Computed values

We ran r2SCAN on InGa3AlAs2Sb3 [Cm] and found that its reciprocal of the direction-averaged inverse hole effective mass is 0.089 mₑ, its maximum zone-centre vibrational frequency of the computational cell is 326.6 cm⁻¹ and its ΔH_mix relative to Ga4AlAs2Sb3 (Cm) and In4AlAs2Sb3 (Cm) is 13.57 meV per atom.